Simulation summary

According to rev-vdW-DF2, gaseous Zn(C8H17N2)2 (C8H17N2 has SMILES C=C([N-]N(C)C)C(C)(C)C) (from the crystal with space group P-1, 2 formula units per primitive cell) has a permanent electric dipole moment (μ) of 0.96 D, a Zn-C bond length (avg.) of 2.006 Å and a Zn-N bond length (avg.) of 2.269 Å.
At the optB88-vdW//rev-vdW-DF2 level, the reaction MoO2Cl2(g) + 3/2 N2H4(g) → Mo(s) + 3/2 N2(g) + 2 HCl(g) + 2 H2O(g) (remark: this method missed its lab check, putting depositions too far uphill) shows a ΔE_elec of reaction of 0.34 eV, a reaction Gibbs energy at 200 °C with all gaseous species at partial pressures of 1 bar of -1.95 eV, a reaction Gibbs energy at 300 °C with all gaseous species at partial pressures of 1 bar of -2.35 eV and a reaction Gibbs energy at 400 °C with all gaseous species at partial pressures of 1 bar of -2.76 eV.
According to transition-state theory on CCSD(T)//PBE0-D3(BJ), the gas-phase reaction Ta(NtBu)H(NEt2)2 → Ta(NtBu)(NEt2) + HNEt2 (remark: not checked against measurements; the saddle lies below the separated products) has a log10[k∞(200 °C)/s⁻¹] of -15.2, a log10[k∞(300 °C)/s⁻¹] of -9.1 and a log10[k∞(400 °C)/s⁻¹] of -5.2.
According to transition-state theory on r2SCAN+rVV10, the reaction [CHO2]* + MoO2Cl2 → Cl* + [CHO2]MoO2Cl* at a full inhibitor layer of HCOOH (bound by HCOOH → CHO2* + ½ H2; 5.6 per nm²), less one molecule per cell, on bare (100) face of TiN (at a gas pressure of 10 Pa, in a 1.78 nm² simulation cell) (remark: not checked against measurements; with estimated vibrations) has a log10 of the attempt frequency for reaction from the adsorbed state in s⁻¹ at 400 °C of 13.2 and a base-10 logarithm of the unimolecular rate constant from the adsorbed state in s⁻¹ at 400 °C of 4.1.
At the r²SCAN level, Ir substituting for Si in 4H-CSi in P63mc, No. 186 (ground-state configuration in each charge state) (remark: not checked against measurements) shows a lowest eigenvalue of the elastic dipole tensor in charge state 0 (positive for lattice expansion) of 6.3 eV, an intermediate eigenvalue of the elastic dipole tensor in charge state 0 (positive for lattice expansion) of 6.3 eV and a largest eigenvalue of the defect force-dipole tensor at charge 0 (positive when the defect expands the lattice) of 13.3 eV.
According to r²SCAN, CsCl-type RuAl(110) on both sides of 11 atomic planes of N-terminated rock-salt TiN(111) (layers named in order from the bottom, domain matching 6:10:6 in surface cells, strain within 1.6%, close-packed rows offset in azimuth by 19° then 19° relative to the preceding layer) (remark: this method missed its lab check; an idealized interface; it has moments that may be an artifact) has an interfacial work of adhesion, TiN to upper RuAl of 2.75 J m⁻².
According to PBE0-D3(BJ), gaseous SeCl(SMe) has a permanent electric dipole moment of 2.53 D, a highest occupied molecular orbital (HOMO) energy of -6.91 eV, a calculated HOMO-LUMO separation of 4.66 eV, a zero-point energy (ZPE) of 106.0 kJ/mol, a standard molar entropy at 298 K of 348 J/(mol K) and a strongest IR band position (harmonic) of 375 cm⁻¹.
According to transition-state theory on r2SCAN+rVV10, one Ne atom in amorphous SiO2 of ordinary density, built by bond switching (at one cell's bottleneck, centred 2.52 Å from the nearest atom of the undisturbed glass, closest contact Ne to O 2.59 Å) (remark: this method missed its lab check on average over such films; the glass is a bond-switching model; uncertain by an order of magnitude or more; this model of silica is too open, and so too permeable) has a log₁₀ gas permeability in mol·m/(m²·s·Pa), that cell, dilute limit, 25 °C of -13.3, a log₁₀ gas permeability in mol·m/(m²·s·Pa), that cell, dilute limit, 200 °C of -13.2, a log₁₀ gas permeability in mol·m/(m²·s·Pa), that cell, dilute limit, 400 °C of -13.2 and a log₁₀ gas permeability in mol·m/(m²·s·Pa), that cell, dilute limit, 900 °C of -13.1.